Calculated properties

Compound	System	Functional	Remark	log10(k_des/s⁻¹) at 200 °C	log10(k_des/s⁻¹) at 300 °C	log10(k_des/s⁻¹) at 400 °C
SiI3OC(CH3)(CHC(CH3)(O)) adsorbed on Si-terminated MnP-type RhSi(011) (axes b < a < c)	-	detailed balance with unit sticking on r2SCAN+rVV10//rev-vdW-DF2	the same calculation in rev-vdW-DF2 missed its lab check on binding energies; a lower, chelated state may have been missed	-9.2	-4.2	-0.6
Al(N(CH3)2)2[CH3C(NCH3)2] surface species on the Al/Co-terminated (110) facet of CoAl	Me-amd: N,N'-dimethylacetamidinate	detailed balance with unit sticking on rev-vdW-DF2	this method missed its lab check on binding energies	-0.5	3.4	6.2
HBr/Al3Sc(111) with mixed Al/Sc termination	-	detailed balance with unit sticking on r2SCAN+rVV10//rev-vdW-DF2	the same calculation in rev-vdW-DF2 missed its lab check on binding energies; some starts fell apart, so it may be short-lived	10.1	10.8	11.2
CF2CO adsorbate on Ru(0001)	-	detailed balance with unit sticking on rev-vdW-DF2	this method missed its lab check on binding energies	-16.1	-10.1	-5.9
NiCl2/NiSi(111) with mixed Ni/Si termination	-	detailed balance with unit sticking on r2SCAN+rVV10//rev-vdW-DF2	the same calculation in rev-vdW-DF2 missed its lab check on binding energies	-25.4	-18.0	-12.8
HF on Si-terminated CoSi2(111)	-	detailed balance with unit sticking on RPBE//rev-vdW-DF2	the same calculation in rev-vdW-DF2 missed its lab check on binding energies	13.2	13.2	13.3
CH3Cl adsorbed on Si/Ti-terminated C54-TiSi2(131) (axes a < b < c)	-	detailed balance with unit sticking on optB88-vdW//rev-vdW-DF2	the same calculation in rev-vdW-DF2 missed its lab check on binding energies	5.5	7.1	8.2
HCN adsorbed on Hf/N-terminated HfN(100)	-	detailed balance with unit sticking on rev-vdW-DF2	this method missed its lab check on binding energies; the program warned about an electronic state	-2.2	1.1	3.4
CH3CH2CH3 adsorbate on W(110)	-	detailed balance with unit sticking on optB88-vdW//rev-vdW-DF2	the same calculation in rev-vdW-DF2 missed its lab check on binding energies	10.8	11.5	12.0
PH3 adsorbate on Ir(111)	-	detailed balance with unit sticking on r2SCAN+rVV10//rev-vdW-DF2	the same calculation in rev-vdW-DF2 missed its lab check on binding energies; some starts fell apart, so it may be short-lived	-6.7	-2.9	-0.2
CH3/TiN(100) with mixed N/Ti termination	-	detailed balance with unit sticking on rev-vdW-DF2	this method missed its lab check on binding energies	-2.9	0.2	2.4
cyclo-CH2CH2CH2CH2CH2 adsorbed on Mo(110)	-	detailed balance with unit sticking on rev-vdW-DF2	this method missed its lab check on binding energies	10.1	11.1	11.7